{"compound": "WSeTe/MoTeSe van der Waals heterostructure", "method": "HSE06 with r²SCAN's spin-orbit shift", "theoretical Eg(MoTeSe) [eV]": 1.59, "theoretical Eg(WSeTe) [eV]": 1.49}
{"compound": "Tb/GaAs(110) stack", "method": "DFT (r2SCAN)", "interface energy [J m⁻²]": -3.13}
{"compound": "bilayer TiBr2", "method": "r²SCAN+rVV10", "reversible work of separation per unit interface area [J m⁻²]": 0.203, "shear stiffness [GPa/nm]": 11.1, "vertical gap between the layers' outermost atomic centres [angstrom]": 3.20}
{"compound": "R-3m RbDyO2(10-14) with a Pm-3m TiRu(110) overlayer", "method": "r²SCAN+rVV10", "d_min (film–substrate) [angstrom]": 1.96, "potential step due to the interface dipole [eV]": 3.88}